Simulation summary

r2SCAN meta-GGA predicts that Mn₂NiPt₆ (Fmmm, no. 69) has a G-modulus of 87.9 GPa, a Young's modulus (Y) of 232 GPa, a ν of 0.32, a density of 17.1 g/cm^3, a bulk modulus under hydrostatic loading of 216 GPa and an AU of 0.60.
r2SCAN meta-GGA gives CaZnGaAl₂ (I4mm, no. 107) an ε2 at 0.5 eV excluding the intraband (Drude) term of 9.4, an ε2 at 0.75 eV excluding the intraband (Drude) term of 22, an ε2 at 1 eV excluding the intraband (Drude) term of 17, an ε2 at 1.25 eV excluding the intraband (Drude) term of 16, an ε2 at 1.5 eV excluding the intraband (Drude) term of 14 and an ε2 at 2 eV excluding the intraband (Drude) term of 30.
r2SCAN meta-GGA predicts that Sr₃La₄O₉ (R3, no. 146) has a convex hull distance ΔE_hull of 113 meV atom⁻¹, an E_coh of 6.22 eV per atom and a density of 5.37 g/cm^3.
r2SCAN meta-GGA gives CaRh6Sb3As (P-6m2) a L* value of 77, a CIELAB a* (+ red, − green) of -3, a CIE 1976 b* coordinate of 2 and a C* of 3.
r2SCAN meta-GGA gives Ag5Zn4 (I4/mmm) a σ_abs/V for a small spherical nanoparticle in water at λ = 400–700 nm of 21 μm²/μm³ and a σ_abs/V for a small spherical nanoparticle in water at λ = 700–1350 nm of 1.0 μm²/μm³.
HSE06 hybrid DFT predicts that KLuBeSe₃ (Cmcm, no. 63) has a calculated minimum direct energy gap of 3.07 eV and a bandgap calculated with spin–orbit coupling (SOC) of 2.86 eV.
r2SCAN meta-GGA predicts that NpOsPN (P4/nmm, no. 129) has a DOS(EF) of 0.56 per eV per atom.
r2SCAN meta-GGA gives NpRh2Ge2 (I4/mmm) an ε2 at 0.5 eV excluding the intraband (Drude) term of 38, an ε2 at 0.75 eV excluding the intraband (Drude) term of 39, an ε2 at 1 eV excluding the intraband (Drude) term of 30, an ε2 at 1.25 eV excluding the intraband (Drude) term of 24, an ε2 at 1.5 eV excluding the intraband (Drude) term of 20 and an ε2 at 2 eV excluding the intraband (Drude) term of 16.
r2SCAN+rVV10 predicts that Ca₆RhPt (Amm2, no. 38) has a mean Ca Bader volume of 21.5 Å^3, a mean Rh Bader volume of 55.4 Å^3 and a mean Pt Bader volume of 54.4 Å^3.
r2SCAN meta-GGA predicts that K₅Hg₃F₁₂ (P6̄2m, no. 189) has a ΔHf of -2.26 eV per atom.
r2SCAN+rVV10 predicts that KTlHgSe2 (Pccm) has an electric field gradient (EFG) Vzz at selenium nuclei of 32.2 ×10²¹ V/m² and a Se-site field-gradient asymmetry parameter of 0.04.
r2SCAN meta-GGA gives Sc₆Ru₅Pd (Immm, no. 71) an unscreened intraband plasma energy of 5.76 eV, a minimum principal-axis bare plasma energy ħω_p,min of 5.21 eV, an energy of the lowest-lying plasmon of 10.89 eV, a solar absorptance at zero transmittance of 41 %, a luminous transmittance T_lum for a 10 nm thin film of 35 % and a hyperbolic window width of 0.00 eV.